Simulation summary

TASK run on TiIrPdCu (F-43m), (110) surface, 10.7 Å film finished: electron work function = 4.24 eV
DFT-PBEsol run on Lu2C3N6 (R32) finished: K0 = 88 GPa
AM05 run on orthorhombic MoW2Nb2 (Fmm2), (110) facet, 7.8 Å thick film (remark: doubtful: it includes the strain energy of another functional's geometry) finished: γ_surf = 3.46 J/m^2
HISS run on rhombohedral Bi2Te3 (R-3m), Mn substituting for Bi, 1 in 14 finished: calculated largest Eg near the Fermi energy = 1.006 eV, net magnetic moment of the simulation cell (spin only) = 4 Bohr magnetons, largest local spin magnetic moment μ_spin = 4.645 Bohr magnetons [lab value: undoped Bi2Te3 (tellurobismuthite, R-3m): band gap = 0.15 eV]
DFT-PBEsol run on monoclinic Pd3Pt2Fe4 (C2/m), (100) facet, 4.0 Å thick film finished: magnetic moment per atom = 1.61 μ_B/atom
r2SCAN-L run on monoclinic Mo2W3Ta2 (C2/m) (remark: doubtful: it includes the strain energy of another functional's geometry) finished: heat of formation = -0.10 eV atom⁻¹
DFT-r2SCAN run on rhombohedral Sc6TeO12 (R-3), (11-20) facet, 9.2 Å thick film finished: γ_surf = 1.44 J/m^2
N12-SX run on tetragonal magnesium selenate (MgSeO4) (I-4), (100) facet, 5.4 Å thick film finished: E_vac − E_VBM = 9.61 eV
DFT-r2SCAN run on LaCuO3 (Pbcm) finished: heat of formation = -2.24 eV atom⁻¹
MEAM (force field) run on monoclinic Ni10CoFe (C2/m) finished: arithmetic mean of the Voigt and Reuss shear moduli = 87.50 GPa, VRH Young's modulus = 227.2 GPa, highest phonon frequency at q = 0 for the cell used in the calculation = 313.4 cm⁻¹, alloy formation enthalpy from the Cmmm parent compounds CoNi5 and FeNi5 = 14.54 meV/atom, isotropic Poisson ratio (VRH) = 0.298, isotropic aggregate VP = 5.885 km s⁻¹
PBEsol+SOC run on monoclinic Ga2ScYN4 (P2/m), neutral Y vacancy (V_Y), supercell of 32 atoms (remark: doubtful: the moment doesn't fit the electron count, so bands are partly filled on this k-mesh) finished: net magnetic moment of the simulation cell (spin only) = 2.559 Bohr magnetons, largest local spin magnetic moment μ_spin = 0.226 Bohr magnetons, magnitude of the largest atomic orbital magnetic moment = 0.000 Bohr magnetons
DFT-r2SCAN run on tetragonal Al5Ni4Rh (P4/mmm), (110) facet, 4.1 Å thick film finished: electron work function = 4.82 eV